Calculated properties

We ran PET-MAD-S 1.6 (machine-learned potential) on ordered Ta0.8Nb0.2C (R-3m) and found that its bulk modulus K is 247 GPa.

When TiNbGe4 (F222) is calculated with TPSS, the DOS near E_F (about ±0.4 eV) is 0.364 states/eV per atom.